Calculated properties

Task: estimate the DFT-r2SCAN result for molybdenite (MoS₂) [P6₃/mmc].
Answer: m_h* (Fröhlich model) 0.75 m₀ and Fröhlich-model mass m* of conduction electrons 0.66 m₀

Task: estimate the HSE06 with spin–orbit coupling result for mobile electrons in monoclinic Ba₂Bi₂S₅ [C2/m].
Answer: absolute Seebeck coefficient S(T = 300 K) at doping level N = 1e+18 cm⁻³ -452 μV/K, absolute Seebeck coefficient S(T = 300 K) at doping level N = 1e+19 cm⁻³ -260 μV/K, absolute Seebeck coefficient S(T = 300 K) at doping level N = 1e+20 cm⁻³ -113 μV/K and absolute Seebeck coefficient S(T = 300 K) at doping level N = 1e+21 cm⁻³ -53 μV/K

Q: What does r²SCAN+rVV10 and r²SCAN give for tetragonal Sr₄GeTe₅ [I4]?
A: The wavenumber of the most intense Raman band is 157 cm^-1, the percentage of the total Raman spectral area in the strongest line is 52, the Raman efficiency dS/dΩ of the most intense line is 2300 ×10⁻⁹ per cm per sr, the total Raman efficiency S_tot is 4300 ×10⁻⁹ per cm per sr and the directionally averaged high-frequency permittivity is 6.74.

Q: What does DFT-r2SCAN give for Ca(AsF6)2 [I-42d]?
A: The frequency of the strongest IR mode is 614 cm^-1, the integrated molar absorption coefficient of the strongest IR band is 869 km/mol, the sum of infrared (IR) band intensities is 3208 km/mol and the ω_LO,max is 773 cm^-1.